Simulation summary

According to the study of a defect (r2SCAN, against HSE06's band edges), a vacancy on the copper sublattice in CuAl₂AsSe₂ in I4̄m2, No. 119 has a defect's formation energy in mid-gap, under the growth that favours it of 0.08 eV.